{"formula": "Gd3ScS6", "sg": "#11", "xc": "PBE", "net magnetization [μB per atom]": 0.00}
{"formula": "Ga5As3Te3", "sg": "P31m", "xc": "PBE", "crystallographic density D_x [g/cm³]": 5.24, "decomposition energy (negative if stable) [meV atom⁻¹]": 43, "cohesive energy of the solid [eV per atom]": 2.96}
{"formula": "TlPd2Te3", "sg": "R-3m", "xc": "r2SCAN", "calculated min. direct gap [eV]": 0.18}
{"formula": "RbCr(SO4)2", "sg": "P-3", "xc": "r2SCAN+U", "volume per atom [Å³ per atom]": 13.9}
{"formula": "K2TeSe", "sg": "#156", "xc": "r2SCAN+rVV10", "net magnetization [μB per atom]": 0.00}
{"formula": "KCrBr3", "sg": "#9", "xc": "r2SCAN+rVV10", "max. AM spin splitting [eV]": 0.17, "avg. altermagnetic splitting ΔE_avg [eV]": 0.049, "altermagnetic (AM) stabilisation energy ΔE = min(E_non-AM) − min(E_AM) [meV per magnetic atom]": 13.6}
{"formula": "InGaN2", "sg": "#122", "xc": "r2SCAN", "volume per atom [Å³ per atom]": 13.3}
{"formula": "half-Heusler LuPtBi", "xc": "PBE", "crystallographic density D_x [g/cm³]": 12.91, "decomposition energy (negative if stable) [meV atom⁻¹]": -121, "cohesive energy of the solid [eV per atom]": 5.04, "density of states at the Fermi level [per eV per atom]": 0.06}